DFT-r2SCAN predicts that Co7Ru [Fm-3m] has a V/N of 11 A^3/atom.

DFT-r2SCAN gives Y2CoPd [P4/mmm] a shear modulus G of 42.4 GPa, a Young's modulus E of 109 GPa, a Poisson ratio of 0.29, a crystal density of 6.95 g/cm3, a bulk modulus B of 86.3 GPa and an A^U of 0.10.